a-GaZnO (Ga:Zn = 1:1), Ga atom (bonded to 4 O; 3.91 Å from the defect) at an O vacancy holding two H (charge 0; as two H on metals; the missing O was bonded to 2 Ga and 1 Zn; nearest metals Ga at 1.7 Å, Ga at 2.9 Å, Ga at 3.1 Å, Zn at 3.6 Å and Ga at 3.7 Å) | r²SCAN (remark: not checked against measurements; a learned potential made the glass; includes a lasting rearrangement of the glass; with the core hole its sign may differ) | initial-state Ga 1s core-level shift (CLS) from the mean Ga binding energy in the defect-free film -0.15 eV | initial-state gallium 1s core-electron binding energy minus that of the same atom without the defect 0.10 eV
amorphous In-Ga-Zn oxide (In:Ga:Zn = 1:4:1), Ga atom (bonded to 4 O; 2.90 Å from the defect) at an O vacancy holding one H (charge -1; as H on metal; the missing O was bonded to 2 Ga and 1 Zn; nearest metals Zn at 1.6 Å, Ga at 1.7 Å, Ga at 1.9 Å, Ga at 3.2 Å and Ga at 3.2 Å) | r²SCAN (remark: not checked against measurements; a learned potential made the glass; metals trap two of the electrons, and in HSE06 such forms are almost never as stable as charge +1; without the cell's charged background, about 0.2 eV higher per unit of positive charge; with the core hole its sign may differ) | initial-state Ga 1s core-level shift (CLS) from the mean Ga binding energy in the defect-free film -0.25 eV | initial-state gallium 1s core-electron binding energy minus that of the same atom without the defect -0.05 eV